DFT results

## amorphous In51Si27Ge22 oxide
r2SCAN+rVV10 results
remark: a learned potential made the glass
electronic contribution to the dielectric constant: 3.42
static dielectric constant: 10.7

## a-Ge0.44Te0.28Se0.28
r2SCAN with HSE06's shift results
remark: a learned potential made the glass; this method failed a lab check: Tauc gap, between like materials
calculated E_Tauc: 0.577 eV

## amorphous Si68Al32 oxynitride with 68% N
r2SCAN+rVV10 results
remark: a learned potential made the glass; this method failed its lab check; its conductivities tend to be low
Allen-Feldman thermal conductivity at 300 K: 1.30 W/(m·K)
thermal diffusivity coefficient at 300 K: 0.619 mm²/s

## glassy Fe82B14Si4
r²SCAN results
remark: a learned potential made the glass; this method failed its lab check
vibrational contribution to the thermal conductivity at 300 K: 0.94 W/(m·K)